M05-2X gives TiTl2Br6 in #12 a calculated band gap of 5.34 eV. r²SCAN+rVV10 gives ZrYB4 in #191 a resistivity times mean free path, ρλ (along c) of 15.95 10⁻¹⁶ Ω m². r²SCAN+rVV10+SOC predicts that Ca2IrZn6 in P-3m1 has a volume of 17.4 Å³ per atom. HSE06 predicts that AlMo2 in #140 has a calculated band gap of 0.00 eV. PET-OMat-S (machine-learned potential) gives Hf2LiN3 in #164 (remark: without LO-TO splitting) a highest zone-center phonon of 645 cm⁻¹. r²SCAN predicts that CuSr2O2Br in #166 has a shear modulus (Hill average) of 19.89 GPa, a Young's modulus (Hill average) of 52.99 GPa, an elastic constant C11 of 87.39 GPa, an elastic constant C12 of 43.62 GPa and an elastic constant C13 of 33.54 GPa. CAM-B3LYP predicts that AlGaCaS4 in #125 has a lowest optical phonon at the zone centre (negative if imaginary) of 74.11 cm⁻¹. LDA predicts that MgGa2SnN4 in Pmm2 (remark: doubtful) has a static dielectric constant of 11.2. sX-LDA gives PtCoSe4 in #10 a calculated band gap of 0.00 eV. GGA-PBEsol gives CuNiCo in #44 a density of states within about 0.2 eV of the Fermi level of 1.202 states/eV per atom, a mean Fermi velocity of 2.322 10⁵ m/s, a spin polarisation near the Fermi level of -73.92 %, a shear modulus (Hill average) of 91.16 GPa, a Young's modulus (Hill average) of 238.9 GPa and a largest spin moment on one atom of 1.690 μB. vdW-DF2 predicts that AlInSbBi in #25 (-1.6% isotropic strain within the (010) plane) (remark: without LO-TO splitting) has a highest zone-center phonon of 266 cm⁻¹. HSE06 predicts that IrLa2 in #58 (remark: doubtful) has a formation energy of -0.69 eV per atom. GGA-PBEsol predicts that NiZnGe in Pmmm has a transverse speed of sound in a polycrystal of 2.493 km/s and an elastic Debye temperature of 339.9 K. OFR2 gives CdIr2Sn2 in P-3m1 (+1% biaxial strain in the (0001) plane) a density of states within about 0.2 eV of the Fermi level of 0.438 states/eV per atom, an energy relative to the unstrained cell of 1.848 meV/atom and a mean in-plane stress, positive in tension of 1.969 GPa. PBEsol+D3(BJ) gives Sr2La2Ag2Se5S in C2/m (remark: doubtful: it includes the strain energy of another functional's geometry) an energy of mixing from SrLaAgSe3 and SrLaAgS3 in the C2/m structure of 6.689 meV/atom. HSE06 gives Al2ZnSiN4 in #121 a lowest optical phonon at the zone centre (negative if imaginary) of 222.1 cm⁻¹.